Computed values

1. Hg$_{3}$InI$_{4}$ (space group Cmcm), (2 2 5) slab: r2SCAN+rVV10 (remark: perhaps lowered by a distortion) surface energy 0.22 J/m²
2. CaScBi (space group P4/nmm), (001) surface: r2SCAN+rVV10 work function 2.32 eV
3. Rb$_{2}$SiS$_{3}$ (space group C2/m): r2SCAN+rVV10 bulk modulus 21 GPa
4. Bi$_{4}$MnSi$_{5}$O$_{18}$ (space group Pm): HSE (remark: the magnetic order is undecided) largest atomic moment 2.32 μB, magnetisation 0.09 T, lead of parallel spins over the best other order 0.0 meV per magnetic atom
5. TlGe3SbTe5 (space group Cm): the study of doping limits (r2SCAN, against HSE06's band edges) p-type doping limit above the valence-band top -0.15 eV, n-type doping limit below the conduction-band bottom 0.77 eV, lower doping limit -0.15 eV
6. Mg$_{5}$CdO$_{6}$ (space group C2/m): r2SCAN+rVV10 mean electron effective mass 0.35 electron masses
7. La$_{5}$Ge$_{4}$ (space group Pnma), (0 1 0) slab: r²SCAN surface energy 0.90 J/m²
8. Ag2HgSnTe4 (space group I-42m), (211) surface: r2SCAN+rVV10 surface energy 0.40 J/m²